* CaLa2MgNi (space group P4/mmm): r2SCAN Ca-3d N(E_F) per eV per Ca atom 0.66, La-5d N(E_F) per eV per La atom 1.48, La-4f N(E_F) per eV per La atom 0.10, Ni-3d N(E_F) per eV per Ni atom 0.38
* Mg8CuAu2 (space group Immm): r2SCAN Cu-3d N(E_F) per eV per Cu atom 0.048, Au-5d N(E_F) per eV per Au atom 0.028
* ScHfFeNi (space group P4mm): r2SCAN Sc-3d N(E_F) per eV per Sc atom 0.34, Hf-5d N(E_F) per eV per Hf atom 0.35, Fe-3d N(E_F) per eV per Fe atom 0.38, Ni-3d N(E_F) per eV per Ni atom 0.33
* ZrTiIn2 (space group P4/mmm): r2SCAN Zr-4d N(E_F) per eV per Zr atom 0.90, Ti-3d N(E_F) per eV per Ti atom 0.73, In-5s N(E_F) per eV per In atom 0.016, In-5p N(E_F) per eV per In atom 0.14
* Nb14IrPt (space group Cmmm): r2SCAN Nb-4d N(E_F) per eV per Nb atom 0.76, Ir-5d N(E_F) per eV per Ir atom 0.37, Pt-5d N(E_F) per eV per Pt atom 0.29
* YBi2WO8 (space group Cmmm): r2SCAN Y-4d N(E_F) per eV per Y atom 0.041, Bi-6s N(E_F) per eV per Bi atom 0.38, Bi-6p N(E_F) per eV per Bi atom 0.035, W-5d N(E_F) per eV per W atom 0.13, O-2p N(E_F) per eV per O atom 0.30
* CrReO4 (space group C2/m): r2SCAN+U Cr-3d N(E_F) per eV per Cr atom 0.038, Re-5d N(E_F) per eV per Re atom 0.28, O-2p N(E_F) per eV per O atom 0.041
* Sr3Ni4Cu4 (space group I-43m): r2SCAN Sr-4d N(E_F) per eV per Sr atom 0.091, Ni-3d N(E_F) per eV per Ni atom 0.23, Cu-3d N(E_F) per eV per Cu atom 0.042
* MgMnPt2 (space group Cmmm): r2SCAN Mn-3d N(E_F) per eV per Mn atom 0.21, Pt-5d N(E_F) per eV per Pt atom 0.14
* Nb2MoSe2S4 (space group Cm): r2SCAN+rVV10 Nb-4d N(E_F) per eV per Nb atom 0.63, Mo-4d N(E_F) per eV per Mo atom 0.16, Se-4p N(E_F) per eV per Se atom 0.035, S-3p N(E_F) per eV per S atom 0.082
* AuAsTe (space group Cm): r2SCAN+rVV10 Au-5d N(E_F) per eV per Au atom 0.099, As-4s N(E_F) per eV per As atom 0.027, As-4p N(E_F) per eV per As atom 0.30, Te-5s N(E_F) per eV per Te atom 0.023, Te-5p N(E_F) per eV per Te atom 0.43
* Ti4Ir5In (space group P4/mmm): r2SCAN Ti-3d N(E_F) per eV per Ti atom 1.26, Ir-5d N(E_F) per eV per Ir atom 0.75, In-5s N(E_F) per eV per In atom 0.14, In-5p N(E_F) per eV per In atom 0.23